DFT results

compound  case  theory  remark  ⁷¹Ga quadrupolar coupling constant C_Q [MHz]
underdense amorphous InGaZnO<sub>4</sub> of density 4.75 g/cm³  Ga atom (bonded to 4 O; 3.32 Å from the defect) at an O vacancy (charge 0; the missing O was bonded to 1 In and 2 Zn; nearest metals In at 2.0 Å, Zn at 2.2 Å, Zn at 2.6 Å, Ga at 3.1 Å and Ga at 3.3 Å)  HSE06 on r2SCAN geometries  such values missed their lab check; a learned potential made the glass; includes a lasting rearrangement of the glass  19.2